DFT results

monoclinic Ge6S5Se (space group C2/m)
functional: LDA
lowest optical phonon at the zone centre (negative if imaginary): -109.3 cm⁻¹

chalcopyrite silver thiogallate (space group I-42d)
functional: r2SCAN
lowest optical phonon at the zone centre (negative if imaginary): 34.46 cm⁻¹